Computed values

Within PBEsol+DMFT, aluminum at the boron position (Al_B) in Pd9Ca3B2Ge (space group P-3m1, No. 164) (1 out of 4) is found to have a max. long-lived d moment (PM state) of 0.015 Bohr magnetons and a largest equal-time local magnetic moment of any d shell of 0.674 Bohr magnetons.
the Ga2MnMg6(10-10) surface (space group P-62m, No. 189) (6.9 Å slab) was studied in PBEsol+DMFT (remark: not the ground state), where its max. long-lived d moment (PM state) equals 3.483 Bohr magnetons and its largest equal-time local magnetic moment of any d shell equals 3.582 Bohr magnetons.
Within PBEsol+DMFT, GaPtIrMn (space group I-4m2, No. 119) is found to have a max. long-lived d moment (PM state) of 3.739 Bohr magnetons and a largest equal-time local magnetic moment of any d shell of 3.875 Bohr magnetons.
Molybdenum at the zinc position (Mo_Zn) in ZnO (1 out of 18) was studied in PBEsol+DMFT, where its max. long-lived d moment (PM state) equals 1.859 Bohr magnetons and its largest equal-time local magnetic moment of any d shell equals 2.163 Bohr magnetons.
Within PBEsol+DMFT, phosphorus at the oxygen position (P_O) (site 2 of 2) in Ni4CaO8 (space group R-3m, No. 166) (dopant: P, 12.5%) (remark: doubtful: the cells may differ in a second way, such as a distortion that only some of them made, so their differences needn't come from the stated change) is found to have a max. long-lived d moment (PM state) of 0.937 Bohr magnetons and a largest equal-time local magnetic moment of any d shell of 1.370 Bohr magnetons.
Within PBEsol+DMFT, a neutral cobalt vacancy (V_Co) in Pd2CoTi3 (space group P4/mmm, No. 123) (supercell size: 24 atoms) is found to have a max. long-lived d moment (PM state) of 0.352 Bohr magnetons and a largest equal-time local magnetic moment of any d shell of 1.692 Bohr magnetons.
Within PBEsol+DMFT, the Al3PtFe2(110) surface (space group P4/mmm, No. 123) (8.2 Å slab) is found to have a max. long-lived d moment (PM state) of 1.468 Bohr magnetons, a largest equal-time local magnetic moment of any d shell of 2.100 Bohr magnetons and an effective mass enhancement of 2.692.
Manganese at the silicon position (Mn_Si) in MgSiO3 ilmenite (1 out of 8) was studied in PBEsol+DMFT, where its max. long-lived d moment (PM state) equals 2.970 Bohr magnetons and its largest equal-time local magnetic moment of any d shell equals 3.170 Bohr magnetons.